DFT results

Formula; Method; Result
Ru(EtCp)2 adsorbed on Al-terminated RuAl(100); rev-vdW-DF2; "longest C-C bond length within the adsorbate 1.53 Å; longest Ru-C bond length within the adsorbate 2.20 Å"
cyclo[CH(SiH)CHCHCHCH] adsorbed on Si-terminated NbSi2(10-12); rev-vdW-DF2; longest C-C bond length within the adsorbate 1.56 Å